Computed values

PrNiBi2 (space group P4/nmm) / DFT (r2SCAN) / enthalpy of formation -0.6 eV per atom
RhAg8 (space group I4/mmm), (110) facet / RPBE / O adsorption energy (RPBE) 2.104 eV / RPBE adsorption energy of OOH 3.89 eV / RPBE adsorption energy of O relative to that of OOH -1.78 eV